Calculated properties

| Formula | Space group | Case | Method | Remark | Result |
|---|---|---|---|---|---|
| double perovskite Ca$_2$OsInO$_6$ | - | neutral calcium-on-indium antisite, 40-atom cell, μ$_i$ = μ$_i$(pure element) | AM05 | not the ground state; doubtful: it includes the strain energy of another functional's geometry | formation energy E$_f$ -3.3 eV |
| orthorhombic BaCa$_2$Sn | No. 63 | (001)-oriented surface, 4.5 Å slab | r²SCAN+SOC | - | surface energy σ 0.6 J/m2 |
| monoclinic Bi$_5$SbS$_4$Te$_5$ | No. 8 | 2D slab, 2 ML | HSE06+D3(BJ) | - | theoretical band gap 1.4 eV |
| tetragonal FePdNi | No. 107 | (100)-oriented surface, 6.5 Å slab | DFT-PBEsol | - | average nearest-neighbor distance 2.429 Å; slab thickness d between the centres of the outermost atoms 5.263 Å; shortest interatomic distance 2.333 Å |